Calculated properties

amorphous InGaZnO_x (In/Ga/Zn molar ratio 1/2/1), H on metal at an O vacancy holding one H (charge +1) / LAK on r²SCAN geometries (remark: such values missed their lab check, which had only other elements; a learned potential made the glass; some sites include a lasting rearrangement of the glass) / average of abs(C_Q) for hydrogen-2 over the 7 sites where it is bound to 1 In and 1 Ga 0.076 MHz / average of abs(C_Q) for hydrogen-2 over the 3 sites where it is bound to 1 In and 1 Zn 0.055 MHz
amorphous InGaZnO_x (In/Ga/Zn molar ratio 3/2/1), H on metal at interstitial H (charge -1) / HSE06 on r²SCAN geometries (remark: such values missed their lab check, which had only other elements; a learned potential made the glass; some sites aren't minima in HSE06; some sites include a lasting rearrangement of the glass; most sites probably have a lower form) / average of abs(C_Q) for hydrogen-2 over the 4 sites where it is bound to 1 In and 1 Ga 0.065 MHz / average of abs(C_Q) for hydrogen-2 over the 7 sites where it is bound to 1 In and 1 Zn 0.064 MHz
amorphous gallium zinc oxide with an atomic Ga:Zn ratio of 1:5, H on metal at interstitial H (charge -1) / LAK on r²SCAN geometries (remark: such values missed their lab check, which had only other elements; a learned potential made the glass; some sites include a lasting rearrangement of the glass; most sites probably have a lower form) / ²H nuclear quadrupole coupling constant C_Q (mean absolute value, 27 sites) 0.065 MHz / unsigned quadrupolar coupling C_Q of the ²H nucleus, lowest value among 27 sites 0.037 MHz / magnitude of the ²H NQCC C_Q, highest of 27 sites 0.097 MHz / SD (1σ) of abs(C_Q) for ²H over 27 sites 0.017 MHz / site-averaged ²H quadrupolar coupling magnitude abs(C_Q) over 18 sites bonded to 2 Zn 0.065 MHz / site-averaged ²H quadrupolar coupling magnitude abs(C_Q) over 4 sites bonded to 3 Zn 0.056 MHz
amorphous InGaZnO_x (In/Ga/Zn molar ratio 1/3/2), hydroxyl's H at interstitial H (charge +1) / LAK on r²SCAN geometries (remark: such values missed their lab check, which had only other elements; a learned potential made the glass; some sites include a lasting rearrangement of the glass) / mean magnitude of the ²H quadrupolar coupling constant C_Q over the 3 sites whose O is bonded to 1 Ga and 2 Zn 0.198 MHz / mean magnitude of the ²H quadrupolar coupling constant C_Q over the 6 sites whose O is bonded to 1 In and 1 Ga 0.241 MHz / size of the quadrupole coupling C_Q of ²H (mean over the 4 sites where its O is bonded to 1 In, 1 Ga and 1 Zn) 0.260 MHz / mean magnitude of the ²H quadrupolar coupling constant C_Q over the 3 sites whose O is bonded to 1 In and 1 Zn 0.246 MHz / mean magnitude of the ²H quadrupolar coupling constant C_Q over the 5 sites whose O is bonded to 1 In and 2 Zn 0.255 MHz
amorphous InGaZnO_x (In/Ga/Zn molar ratio 2/1/2), H on metal at an O vacancy holding one H (charge +1) / r2SCAN meta-GGA (remark: such values missed their lab check, which had only other elements; a learned potential made the glass; some sites include a lasting rearrangement of the glass) / ²H nuclear quadrupole coupling constant C_Q (mean absolute value, 21 sites) 0.061 MHz / unsigned quadrupolar coupling C_Q of the ²H nucleus, lowest value among 21 sites 0.033 MHz / magnitude of the ²H NQCC C_Q, highest of 21 sites 0.088 MHz / SD (1σ) of abs(C_Q) for ²H over 21 sites 0.017 MHz / average of abs(C_Q) for hydrogen-2 over the 4 sites where it is bound to 1 Ga and 1 Zn 0.074 MHz / average of abs(C_Q) for hydrogen-2 over the 3 sites where it is bound to 1 In and 1 Zn 0.062 MHz
amorphous InGaZnO_x (In/Ga/Zn molar ratio 1/1/2), hydroxyl's H at interstitial H (charge -1; with two electrons trapped on metals) / LAK on r²SCAN geometries (remark: such values missed their lab check, which had only other elements; a learned potential made the glass; most sites may ionize in a larger cell; some sites aren't minima in HSE06; most sites include a lasting rearrangement of the glass; most sites are probably less stable than at charge +1) / mean magnitude of the ²H quadrupolar coupling constant C_Q over the 12 sites whose O is bonded to 1 In and 2 Zn 0.238 MHz / magnitude of the ²H quadrupole coupling constant C_Q (e²qQ/h), mean of 4 sites whose O bonds to 3 Zn 0.222 MHz
amorphous InGaZnO_x (In/Ga/Zn molar ratio 5/1/6), H on metal at an O vacancy holding two H (charge 0) / r2SCAN meta-GGA (remark: such values missed their lab check, which had only other elements; a learned potential made the glass; some sites include a lasting rearrangement of the glass) / ²H nuclear quadrupole coupling constant C_Q (mean absolute value, 12 sites) 0.058 MHz / unsigned quadrupolar coupling C_Q of the ²H nucleus, lowest value among 12 sites 0.037 MHz / magnitude of the ²H NQCC C_Q, highest of 12 sites 0.084 MHz / SD (1σ) of abs(C_Q) for ²H over 12 sites 0.017 MHz
amorphous In-Zn oxide (In:Zn = 5:1), hydroxyl's H at an O vacancy holding two H (charge +2) / r2SCAN meta-GGA (remark: such values missed their lab check, which had only other elements; a learned potential made the glass; some sites include a lasting rearrangement of the glass) / ²H nuclear quadrupole coupling constant C_Q (mean absolute value, 7 sites) 0.241 MHz / unsigned quadrupolar coupling C_Q of the ²H nucleus, lowest value among 7 sites 0.153 MHz / magnitude of the ²H NQCC C_Q, highest of 7 sites 0.298 MHz / SD (1σ) of abs(C_Q) for ²H over 7 sites 0.054 MHz
amorphous InGaZnO_x (In/Ga/Zn molar ratio 4/2/3), hydroxyl's H at interstitial H (charge +1) / r2SCAN meta-GGA (remark: such values missed their lab check, which had only other elements; a learned potential made the glass; some sites aren't minima in HSE06; some sites include a lasting rearrangement of the glass) / ²H nuclear quadrupole coupling constant C_Q (mean absolute value, 24 sites) 0.229 MHz / unsigned quadrupolar coupling C_Q of the ²H nucleus, lowest value among 24 sites 0.135 MHz / magnitude of the ²H NQCC C_Q, highest of 24 sites 0.300 MHz / SD (1σ) of abs(C_Q) for ²H over 24 sites 0.048 MHz / magnitude of the ²H quadrupole coupling constant C_Q (e²qQ/h), mean of 4 sites whose O bonds to 3 In 0.254 MHz
amorphous In2O3, H on metal at interstitial H (charge -1) / HSE06 on r²SCAN geometries (remark: such values missed their lab check, which had only other elements; a learned potential made the glass; some sites aren't minima in HSE06; some sites include a lasting rearrangement of the glass; most sites probably have a lower form) / site-averaged ²H quadrupolar coupling magnitude abs(C_Q) over 3 sites bonded to 3 In 0.030 MHz
InGaZnO4 (amorphous, low density, 5.24 g/cm³), hydroxyl's H at interstitial H (charge +1) / r2SCAN meta-GGA (remark: such values missed their lab check, which had only other elements; a learned potential made the glass; some sites aren't minima in HSE06; some sites include a lasting rearrangement of the glass) / ²H nuclear quadrupole coupling constant C_Q (mean absolute value, 36 sites) 0.265 MHz / unsigned quadrupolar coupling C_Q of the ²H nucleus, lowest value among 36 sites 0.183 MHz / magnitude of the ²H NQCC C_Q, highest of 36 sites 0.304 MHz / SD (1σ) of abs(C_Q) for ²H over 36 sites 0.032 MHz